First-principles data

According to r2SCAN+rVV10, Mg3AsBr3 perovskite has a magnetization M of 0.00 μ_B/atom. At the r²SCAN level, KBaTeBr [R3m] shows a magnetization M of 0.00 μ_B/atom. At the r²SCAN level, Th2AsO3 [C2/m] shows a magnetization M of 0.00 μ_B/atom. According to r²SCAN, PrIr2B2 [Fddd] (remark: 4f moments left out) has a magnetization M of 0.00 μ_B/atom. According to r2SCAN+D4, HgSO3F [P-1] has a magnetization M of 0.00 μ_B/atom. According to GGA-PBEsol, HoAg2Tl [Fm-3m] (remark: 4f moments left out) has a magnetization M of 0.00 μ_B/atom. At the r²SCAN level, CsHfIO6 [Imma] shows a magnetization M of 0.00 μ_B/atom. According to optB86b-vdW, RhO(OH) [Pmn21] has a magnetization M of 0.00 μ_B/atom.